Simulation summary

[r2SCAN+rVV10] monoclinic MoTe2(001) on a trigonal MgCl2(0001) substrate (remark: this method failed a lab check: work of separation): work of separation = 0.221 J/m²
[r2SCAN+rVV10] L12 NbRh3(100) on a cubic GaSb(100) substrate (remark: this method failed a lab check: work of separation): work of separation = 3.35 J/m²
[r2SCAN+rVV10] cubic RbCl(100) on a tetragonal Zr3GeO8(001) substrate: work of separation = 0.334 J/m², shortest distance across = 2.74 Å, interface dipole = -1.49 eV
[r2SCAN+rVV10] 4H-CdBr2(0001) [4H polytype] on a rhombohedral Al2O3(0001) substrate: work of separation = 0.325 J/m², shortest distance across = 2.64 Å, interface dipole = -0.544 eV
[r2SCAN+rVV10] cubic GaAs(110) on a monoclinic Ba3As14(010) substrate, coincidence cell 2: work of separation = 0.621 J/m², shortest distance across = 2.53 Å, interface dipole = 0.572 eV
[r2SCAN+rVV10] P21/c HfO2(10-1) on P63mc ZnO(10-10): work of separation = 1.83 J/m², shortest distance across = 1.98 Å, interface dipole = 0.407 eV
[r2SCAN+rVV10] orthorhombic KAs(001) on a cubic Ge(100) substrate: work of separation = 0.773 J/m², shortest distance across = 2.57 Å, interface dipole = -2.97 eV
[r2SCAN+rVV10] face-centered cubic Pd(100) on a tetragonal YSi2(001) substrate, coincidence cell 3: work of separation = 4.32 J/m², shortest distance across = 2.18 Å, contact potential = 0.634 eV
[r2SCAN+rVV10] hexagonal TaS2(0001) on an orthorhombic HfSi(001) substrate: work of separation = 1.49 J/m², shortest distance across = 2.46 Å, contact potential = 2.32 eV
[r2SCAN+rVV10] cubic CdS(110) on a cubic MgAl2O4(110) substrate: work of separation = 0.994 J/m², shortest distance across = 2.27 Å, interface dipole = 0.395 eV
[r2SCAN+rVV10] orthorhombic LaLuO3(100) on a cubic ZrOS(110) substrate: work of separation = 1.98 J/m², shortest distance across = 2.01 Å, interface dipole = -1.51 eV
[r2SCAN+rVV10] cubic NaBr(110) on a cubic ScNiSb(110) substrate, coincidence cell 3: work of separation = 1.11 J/m², shortest distance across = 2.63 Å, interface dipole = -1.60 eV
[r2SCAN+rVV10] face-centered cubic Au(111) on a chalcopyrite CuAlTe2(110) substrate, coincidence cell 2 (remark: this method failed a lab check: work of separation): work of separation = 0.994 J/m²
[r2SCAN+rVV10] cubic Ge(110) on an antiferroelectric PbZrO3(001) substrate: work of separation = 0.853 J/m², shortest distance across = 1.88 Å, interface dipole = 1.62 eV
[r2SCAN+rVV10] face-centered cubic Al(100) on a cubic CaSe(100) substrate (remark: this method failed a lab check: work of separation): work of separation = 0.559 J/m²
[r2SCAN+rVV10] antifluorite K2S(111) on a rhombohedral LaAlO3(0001) substrate: work of separation = 0.827 J/m², shortest distance across = 2.70 Å, interface dipole = -0.564 eV